Q: What does DFT (LDA) give for Pb3Ti2SnO9 (P4mm, #99)?
A: The direction-averaged hole mass mh (harmonic mean) is 0.581 m_0.

Q: What does DFT (LDA) give for NbOCl3 (P42/mnm, #136)?
A: The direction-averaged hole mass mh (harmonic mean) is 1.313 m_0.

Task: estimate the DFT (PBE) result for ordered Mg0.5Zn0.5SnO3 (R3, #146) (+1% biaxial strain in the (11-20) plane) (remark: doubtful).
Answer: direction-averaged hole mass mh (harmonic mean) 2.217 m_0

Task: estimate the hybrid DFT (HSE06) result for V2GeO4F2 (Pnma, #62) (-2% biaxial strain in the (100) plane).
Answer: magnetization M 0.4 μ_B/atom

Q: What does DFT (PBEsol) give for delafossite YCuO2 (R-3m, #166) (at 1.5 GPa)?
A: The mean atomic volume is 15 Å3/atom.

Q: What does DFT (PBE) give for Ta5CrC3N3 (Imm2, #44)?
A: The calculated energy band gap is 0.0 eV.

Q: What does DFT (PBEsol) give for ordered In0.5Al0.5P (P-4m2, #115) (+0.8% uniaxial strain along [001]) (remark: without LO-TO splitting)?
A: The top zone-centre optical mode is 411 1/cm.

Q: What does DFT (PBE) give for AuSn8Sb (C222, #21) (+0.75% biaxial strain in the (001) plane)?
A: The longest center-to-vertex distance in the Au coordination polyhedron is 2.940 angstrom and the strain along the (001) plane normal is -0.797 %.

Task: estimate the DFT (r2SCAN) result for LaScO3 (P3m1, #156).
Answer: crystal density 5.544 g/cm^3, average nearest-neighbor distance 2.195 angstrom, unit cell dimension a 3.697 angstrom, lattice parameter c 5.866 angstrom and ⟨dNN⟩ (Sc site, 4-fold coordination) 2.109 angstrom
Measurements on LaScO3 (perovskite, Pnma) find a density of 5.786 g/cm³ (from unit-cell volume).

Task: estimate the DFT (PBE) result for ordered Mo0.4W0.6 (C2/m, #12).
Answer: mean atomic volume 16 Å3/atom

Task: estimate the spline MEAM (force field) result for Si-XII (-1% biaxial strain in the (0001) plane) (remark: doubtful: this method may have relaxed the cell to another structure than the given one).
Answer: ΔE vs. the undeformed cell 4.235 meV per atom and average in-plane stress (tensile positive) -3.933 GPa

Task: estimate the CHGNet 0.3.0 (machine-learned potential) result for Ni3Ga (Pm-3m, #221) (on the lattice of Ni3Si).
Answer: longitudinal acoustic velocity (polycrystalline average) 5.840 km s⁻¹, polycrystalline transverse sound velocity 2.327 km s⁻¹ and Debye temperature (elastic) 356.4 K

Q: What does MACE-MPA-0 (machine-learned potential) give for MnFe2Pt2Co7 (Pmm2, #25) (+3% shear strain between [100] and [010])?
A: The ΔE vs. the undeformed cell is 3.873 meV per atom and the σ_shear is 3.383 GPa.

Task: estimate the DFT (PBE) result for GeSi5 (Pm, #6) (+2.4% shear strain between [010] and [001]).
Answer: direction-averaged hole mass mh (harmonic mean) 0.199 m_0

Q: What does DFT (r2SCAN) give for ZrTiCr2N4 (P2/m) (remark: doubtful)?
A: The DOS within ~0.2 eV of EF is 0.230 states/eV per atom, the spin polarization near the Fermi level is -76.64 % and the maximum site-projected spin moment is 2.520 Bohr magnetons.

Task: estimate the GLLB-SC result for AlB2P3 (P3m1, #156) (remark: doubtful).
Answer: conduction-band effective mass 0.40 m_0